DFT results

- Pd2RuTe6 (space group Pnnm): r²SCAN+rVV10 states at the Fermi level per eV per atom of its element (Pd 4d) 0.24, states at the Fermi level per eV per atom of its element (Ru 4d) 0.56, states at the Fermi level per eV per atom of its element (Te 5s) 0.028, states at the Fermi level per eV per atom of its element (Te 5p) 0.32
- La6NiPt2 (space group P21/c): r2SCAN states at the Fermi level per eV per atom of its element (La 5d) 1.02, states at the Fermi level per eV per atom of its element (La 4f) 0.097, states at the Fermi level per eV per atom of its element (Ni 3d) 0.23, states at the Fermi level per eV per atom of its element (Pt 5d) 0.10
- Ca2Ag2Al (space group Immm): r2SCAN states at the Fermi level per eV per atom of its element (Ca 3d) 0.34, states at the Fermi level per eV per atom of its element (Ag 4d) 0.043, states at the Fermi level per eV per atom of its element (Al 3p) 0.74
- Be22Re (space group Fd-3m): r2SCAN states at the Fermi level per eV per atom of its element (Re 5d) 0.44
- Al10La2Ni (space group I4/mmm): r2SCAN states at the Fermi level per eV per atom of its element (La 5d) 0.34, states at the Fermi level per eV per atom of its element (La 4f) 0.14, states at the Fermi level per eV per atom of its element (Ni 3d) 0.10, states at the Fermi level per eV per atom of its element (Al 3p) 0.16
- AuRh2Sc2 (space group P4/mbm): r2SCAN states at the Fermi level per eV per atom of its element (Sc 3d) 0.44, states at the Fermi level per eV per atom of its element (Rh 4d) 0.41, states at the Fermi level per eV per atom of its element (Au 5d) 0.12
- Ba2Pd9Sr (space group R-3m): r2SCAN states at the Fermi level per eV per atom of its element (Ba 5d) 0.13, states at the Fermi level per eV per atom of its element (Sr 4d) 0.15, states at the Fermi level per eV per atom of its element (Pd 4d) 0.93
- La5Si4 (space group P41212): r2SCAN states at the Fermi level per eV per atom of its element (La 5d) 0.96, states at the Fermi level per eV per atom of its element (La 4f) 0.075, states at the Fermi level per eV per atom of its element (Si 3p) 0.18
- GaMgSc3 (space group Cmcm): r2SCAN states at the Fermi level per eV per atom of its element (Sc 3d) 0.91, states at the Fermi level per eV per atom of its element (Ga 4s) 0.006, states at the Fermi level per eV per atom of its element (Ga 4p) 0.16
- CoIrLa6Sn2 (space group C2/m): r2SCAN states at the Fermi level per eV per atom of its element (La 5d) 0.67, states at the Fermi level per eV per atom of its element (La 4f) 0.080, states at the Fermi level per eV per atom of its element (Co 3d) 0.22, states at the Fermi level per eV per atom of its element (Ir 5d) 0.11, states at the Fermi level per eV per atom of its element (Sn 5s) 0.013, states at the Fermi level per eV per atom of its element (Sn 5p) 0.17
- NiSi2Zr6 (space group P-62m): r2SCAN states at the Fermi level per eV per atom of its element (Zr 4d) 1.10, states at the Fermi level per eV per atom of its element (Ni 3d) 0.46, states at the Fermi level per eV per atom of its element (Si 3p) 0.20
- MgPd4YZn2 (space group R-3m): r2SCAN states at the Fermi level per eV per atom of its element (Y 4d) 0.66, states at the Fermi level per eV per atom of its element (Pd 4d) 0.19, states at the Fermi level per eV per atom of its element (Zn 3d) 0.007
- Pd9Ti2V (space group P4/mmm): r2SCAN states at the Fermi level per eV per atom of its element (Ti 3d) 0.36, states at the Fermi level per eV per atom of its element (V 3d) 1.05, states at the Fermi level per eV per atom of its element (Pd 4d) 0.080
- Hf12TiN7 (space group R-3): r2SCAN states at the Fermi level per eV per atom of its element (Hf 5d) 0.76, states at the Fermi level per eV per atom of its element (Ti 3d) 0.45, states at the Fermi level per eV per atom of its element (N 2p) 0.098
- Ni2Sc3Si4 (space group Pnma): r2SCAN states at the Fermi level per eV per atom of its element (Sc 3d) 0.53, states at the Fermi level per eV per atom of its element (Ni 3d) 0.39, states at the Fermi level per eV per atom of its element (Si 3p) 0.18
- MoPt6Ag (space group P4/mmm): r2SCAN states at the Fermi level per eV per atom of its element (Mo 4d) 1.24, states at the Fermi level per eV per atom of its element (Pt 5d) 0.73, states at the Fermi level per eV per atom of its element (Ag 4d) 0.14
- GaGeKTe3 (space group Cmcm): r²SCAN+rVV10 states at the Fermi level per eV per atom of its element (Ga 4s) 0.008, states at the Fermi level per eV per atom of its element (Ga 4p) 0.005, states at the Fermi level per eV per atom of its element (Ge 4s) 0.019, states at the Fermi level per eV per atom of its element (Ge 4p) 0.013, states at the Fermi level per eV per atom of its element (Te 5s) 0.00, states at the Fermi level per eV per atom of its element (Te 5p) 0.021
- La2IrSn (space group P21/m): r2SCAN states at the Fermi level per eV per atom of its element (La 5d) 0.61, states at the Fermi level per eV per atom of its element (La 4f) 0.090, states at the Fermi level per eV per atom of its element (Ir 5d) 0.29, states at the Fermi level per eV per atom of its element (Sn 5s) 0.031, states at the Fermi level per eV per atom of its element (Sn 5p) 0.91
- GaMnPt (space group P-62m): r2SCAN states at the Fermi level per eV per atom of its element (Mn 3d) 0.28, states at the Fermi level per eV per atom of its element (Pt 5d) 0.31, states at the Fermi level per eV per atom of its element (Ga 4s) 0.057, states at the Fermi level per eV per atom of its element (Ga 4p) 0.34
- BGe3Hf5 (space group P63/mcm): r2SCAN states at the Fermi level per eV per atom of its element (Hf 5d) 0.76, states at the Fermi level per eV per atom of its element (Ge 4s) 0.005, states at the Fermi level per eV per atom of its element (Ge 4p) 0.13, states at the Fermi level per eV per atom of its element (B 2p) 0.28
- Co3FeGe (space group Cmcm): r2SCAN states at the Fermi level per eV per atom of its element (Fe 3d) 0.22, states at the Fermi level per eV per atom of its element (Co 3d) 0.63, states at the Fermi level per eV per atom of its element (Ge 4s) 0.040, states at the Fermi level per eV per atom of its element (Ge 4p) 0.21
- MnCrTe4 (space group P2/m): r²SCAN+rVV10 states at the Fermi level per eV per atom of its element (Mn 3d) 0.11, states at the Fermi level per eV per atom of its element (Cr 3d) 0.18, states at the Fermi level per eV per atom of its element (Te 5s) 0.005, states at the Fermi level per eV per atom of its element (Te 5p) 0.38
- Ca2Ga7Ir (space group P-4m2): r2SCAN states at the Fermi level per eV per atom of its element (Ca 3d) 0.27, states at the Fermi level per eV per atom of its element (Ir 5d) 0.80, states at the Fermi level per eV per atom of its element (Ga 4s) 0.044, states at the Fermi level per eV per atom of its element (Ga 4p) 0.24
- Ga4Ir3La2Pt (space group P-4m2): r2SCAN states at the Fermi level per eV per atom of its element (La 5d) 0.60, states at the Fermi level per eV per atom of its element (La 4f) 0.095, states at the Fermi level per eV per atom of its element (Ir 5d) 0.44, states at the Fermi level per eV per atom of its element (Pt 5d) 0.12, states at the Fermi level per eV per atom of its element (Ga 4s) 0.065, states at the Fermi level per eV per atom of its element (Ga 4p) 0.39